Computed values

WC gives the (110) chalcopyrite InGaSb₂ surface (13.4 Å thick film) a valence band maximum below the vacuum level of 4.4 eV.
DFT (PBEsol) predicts that the (010) scandium(III) telluride surface [C2/c, no. 15] (12.2 Å thick film) has a valence band maximum below the vacuum level of 5.0 eV.